DFT results

compound, space group, method, result, observed
AsGa4AlN6, P3m1, PBE, density 5.250 g/cm³; mean distance to the nearest neighbour 1.963 Å; lattice constant a 3.221 Å; lattice constant c 16.37 Å; mean distance from the As site to its 4 nearest neighbours 2.198 Å, -
orthorhombic Mg3Zr2O7, "Cmc21, #36", PBEsol, density 4.495 g/cm³; mean distance to the nearest neighbour 2.018 Å; lattice constant a 18.62 Å; lattice constant b 5.359 Å; lattice constant c 5.439 Å; mean distance from the Zr site to its 6 nearest neighbours 2.099 Å, -
ScAlO3, R3c, PBE, density 3.963 g/cm³; mean distance to the nearest neighbour 1.928 Å; lattice constant a 5.111 Å; lattice constant c 13.32 Å; mean distance from the Sc site to its 6 nearest neighbours 2.142 Å, "ScAlO3 (perovskite, Pnma): density = 4.28 g/cm³"
GeSc2SeTe3, Imm2, PBE, density 5.296 g/cm³; mean distance to the nearest neighbour 2.780 Å; lattice constant a 5.801 Å; lattice constant b 5.880 Å; lattice constant c 11.48 Å; mean distance from the Sc site to its first shell of neighbours 2.893 Å, -